DFT results

According to r²SCAN ΔSCF, a defect pair of an oxygen vacancy and an oxygen vacancy in tetragonal ZrSiO4 [I4_1/amd] (charge -2, atom: Zr with 5 O at 2.14 to 2.52 Å and 1 Si at 2.69 Å, 1.7 Å from the defect) (remark: such values missed their lab check, which had only other elements) has an initial-state part of the Zr 3d shift (relative to the perfect crystal) of -2.21 eV.